{"compound": "rhombohedral K3MnCrO8", "space_group": "R3m, rhombohedral", "method": "r²SCAN", "phonon cutoff frequency [cm⁻¹]": 1029, "highest long-wavelength LO phonon frequency ωLO [cm⁻¹]": 1027, "average phonon wavenumber [cm⁻¹]": 355, "equivalent Debye temperature for the first phonon frequency moment [K]": 681, "largest frequency gap in the phonon band structure [cm⁻¹]": 477, "zero-point vibrational energy [meV per atom]": 66.0}